1. monoclinic ordered MgSnAs<sub>0.5</sub>P<sub>1.5</sub> in C2, gap: own, wavelength: 1550, thickness: 500: r2SCAN with independent particles and r2SCANh's gap, at 1550 nm refractive index at 1550 nm, if that lies below the direct gap 2.89, birefringence at 1550 nm, if that lies below the direct gap 0.042
2. CuAlTe2 in I-42d, gap: HSE06, wavelength: 1550, thickness: 500: r2SCAN with independent particles and HSE06's gap, at 1550 nm refractive index at 1550 nm, if that lies below the direct gap 2.86, birefringence at 1550 nm, if that lies below the direct gap 0.012
3. monoclinic Sr<sub>3</sub>Ga<sub>2</sub>As<sub>4</sub> in C2/c, gap: own, wavelength: 1550, thickness: 500: r2SCAN with independent particles and r2SCANh's gap, at 1550 nm refractive index at 1550 nm, if that lies below the direct gap 3.02, birefringence at 1550 nm, if that lies below the direct gap 0.187